## N on O's site with added H near the interface of amorphous Al2O3 on β-Ga2O3(-201), depth 3.3 Å in β-Ga2O3 (from interface 1)
DFT (r2SCAN) results
remark: one site in one model; not checked against measurements
binding energy (positive if bound) relative to interstitial H 4.3 Å into the β-Ga2O3 (Fermi level at mid-gap of β-Ga2O3): 1.55 eV
binding energy (positive if bound) relative to interstitial H 4.3 Å into the β-Ga2O3 (Fermi level at the CBM of β-Ga2O3): 1.98 eV